An O atom (bonded to 2 In and 2 Zn; 3.68 Å from the defect) at an O vacancy (charge +2; the missing O was bonded to 1 In, 1 Ga and 1 Zn; nearest metals In at 2.3 Å, Zn at 2.7 Å, Zn at 2.7 Å, Ga at 3.2 Å and Ga at 3.4 Å) in amorphous In-Ga-Zn-O (In:Ga:Zn = 4:2:3) was studied in HSE06 on r2SCAN geometries (remark: such values missed their lab check; a learned potential made the glass; includes a lasting rearrangement of the glass; the sign means little, as η is near 1), where its ¹⁷O QCC (C_Q) equals 1.72 MHz.
A C atom (in a molecule with no bond to the surface; bonded to 3 H and N; one of 4 alike) of intact adsorbed Zr(NEtMe)4 on α-cristobalite SiO2(101) with 2.4 OSiMe3 and 2.4 OH per nm² (coverage 0.61 per nm²) was studied in r2SCAN ΔSCF on r2SCAN+rVV10 geometries (remark: not checked against measurements; one of several forms of this termination), where its ΔBE C 1s vs. isolated Zr(NEtMe)4 molecule (C bonded to 3 H and N, 4-atom average) equals -0.78 eV, its initial-state part of the C 1s shift (relative to C bonded to 3 H and N in gaseous Zr(NEtMe)4, a mean over 4 such atoms) equals -0.27 eV and its final-state (screening) part of the C 1s shift (relative to C bonded to 3 H and N in gaseous Zr(NEtMe)4, a mean over 4 such atoms) equals -0.51 eV.
H interstitial in an amorphous In-Sn mixed oxide (In:Sn = 9:1 by moles of metal) (structure 1, 153 atoms per cell) was studied in HISS + transition-state theory with r2SCAN prefactors (remark: a learned potential made the glass; the activation energy is too high, to judge by measurements on In-Ga-Zn oxides), where its activation energy of the defect diffusion coefficient, charge +1, 100–400 °C equals 1.51 eV and its log10 of the pre-exponential factor of the diffusion coefficient in cm²/s, q = +1, from 100 to 400 °C equals -0.2.
Within optB88-vdW//rev-vdW-DF2, the reaction SiH4* → SiH3* + H* on Si-terminated NiSi2(111) precovered with 7.8 Cl per nm² (1.15 nm² cell) (remark: not checked against measurements; the surface itself rearranges; the layer rearranges into a higher form than its reference, and a lower one may exist) is found to have a surface reaction energy ΔE, each adsorbate in its own cell of 1.11 eV.
Within harmonic transition-state theory on r2SCAN+rVV10//rev-vdW-DF2, the reaction Rh(cod)(Cp)* + O* → Rh(Cp)* + cyclo[CH(O)CH2CH2CHCHCH2CH2CH]* on Rh(211) precovered with 7.9 O per nm² (1.78 nm² cell, cod: 1,5-cyclooctadiene) (remark: the same calculation in rev-vdW-DF2 missed its lab check on clean surfaces' barriers; the surface itself rearranges; the layer rearranges into a higher form than its reference, and a lower one may exist; an adsorbate's ring lies on the surface, and has nearly left its metal; the barrier may be too high, as the path starts above the reactants' lowest state; the barrier may be too low, as DFT didn't follow the whole path; DFT didn't follow the whole path; the slab's lower magnetic state isn't used; may be too fast, as any rise to the separated fragments isn't counted) is found to have a log10 of the forward rate coefficient in s⁻¹ per surface site at 200 °C, for unit coverages of the reactants of -8.8, a log10 of the forward rate coefficient in s⁻¹ per surface site at 300 °C, for unit coverages of the reactants of -4.8 and a log10 of the forward rate coefficient in s⁻¹ per surface site at 400 °C, for unit coverages of the reactants of -1.9.
S on N's site next to a vacancy of N in wurtzite GaN [P63mc] (charge +1, C1 symmetry, local vibrational mode: the 2nd highest of 3, in a phonon gap) was studied in DFT (r2SCAN) (remark: its lab check passed, but had no case like this), where its harmonic wavenumber equals 387 cm-1 and its harmonic LVM frequency with the defect's S as S-34 instead of S-32 equals 378 cm-1.
Within LC-ωPBE-D3(BJ)/SMD//B3LYP-D4, the aqueous-phase hydrolysis of the Si-Ge linkage by water in the Si(GeH₃)(OH)₂-GeH₃ cluster representing SiGe (no extra explicit H2O, [etchant] = 1 M, direct route, no adduct) (remark: this method missed its lab check) is found to have a Gibbs free energy of the reactant complex relative to the separated reactants at 25 °C of 7.1 kJ/mol, a free-energy barrier from the separated reactants for Si–O bond formation and Si–Ge bond cleavage with hydrogen transfer at 25 °C of 143.0 kJ/mol and a Gibbs free energy change from the separated reactants to the product complex at 25 °C of -80.6 kJ/mol.
Within HSE06 at r2SCAN's lattice, a complex of vanadium replacing Si and C on the Si site in 4H-carborundum (4H polytype, charge +1, Cs symmetry, local vibrational mode: the highest of 6 found about its light atoms, mostly of atoms other than the defect's C, in a phonon gap) (remark: its lab check passed, but had no case like this; the defect has a further local mode, which wasn't calculated) is found to have a harmonic wavenumber of 714 cm-1.
hexagonal IrAl₃ [P6₃/mmc, hexagonal] (Na₃As-type crystal, [21̄1̄0] tensile test, cell otherwise free to relax) was studied in DFT (r2SCAN), where its transverse strain ε_[0001] under an applied tensile strain of 1% equals 0.0 % and its transverse strain ε_[0001] under an applied tensile strain of 2.5% equals -0.1 %.
Within PBEsol ΔSCF on HSE06 geometries, an O atom (bonded to 1 C at 1.44 Å and 1 Al at 1.74 Å with an angle of 139°; 2.5 Å from the defect's centre; 0.5 Å into the amorphous Al2O3 from the interface at the C face (000-1) of 4H-SiC) at an O vacancy (charge -2; 1.8 Å into the amorphous Al2O3 from the interface at the C face (000-1) of 4H-SiC) in a stack of Al₂O₃ on (0001) 4H-SiC (remark: atoms' shifts narrowly missed their lab check; one small model of the interface) is found to have an O 1s core-electron binding energy shift (ΔCEBE), zeroed at the interior average of the amorphous Al₂O₃ film without the defect of -1.12 eV, an initial-state contribution to the O 1s core-level shift relative to the mean line position inside defect-free amorphous Al₂O₃ of -0.21 eV and a ΔBE(O 1s), final-state component, w.r.t. avg. BE inside defect-free a-Al₂O₃ of -0.91 eV.
a shorted capacitor of polar (Pca21) Hf0.5Zr0.5O2 (001) on Ti-ended TiN(111) and under Ta(110) (8 cation planes thick, ordered alloy, rock-salt TiN and bcc Ta strained to fit the film, abrupt single-domain model, polarization counted from cubic fluorite, at the bottom electrode) was studied in r2SCAN+rVV10 (remark: this method missed its lab check; includes any change in the interface's bonding), where its n-type Schottky barrier for P away from the electrode relative to P toward it equals 0.60 eV and its effective screening length of the metal–ferroelectric interface equals 0.049 angstrom.
Within HSE06 (relaxed in HSE06), self-trapped holes (a peroxide at charge +2) in amorphous InGaZnO4 of low density (5.53 g/cm³) (E_F at E_CBM, compared with the undefected film) (remark: a learned potential made the glass; not checked against measurements, and a related check on crystals missed) is found to have a formation-energy standard deviation over sites, Fermi level set at the VBM, charge +2 of 0.47 eV.